Crystal & System & Theory & Remark & Isotropic hyperfine interaction with the ²⁹Si nucleus [MHz] & Anisotropic part b of the silicon-29 hyperfine interaction (where A∥ = a + 2b) [MHz] \\
\hline
Si (silicon) & platinum substitutional, charge +1, spin 1/2, about C3v symmetry, nucleus: Si with 4 Si at 2.36 Å, 9.81 Å from the atom with the most spin, mean of 3 alike & DD-PBE0 on HSE06 geometries & rough, as it's sensitive to the k-mesh; the isotropic part lacks core polarization & -2.57 & -1.19 \\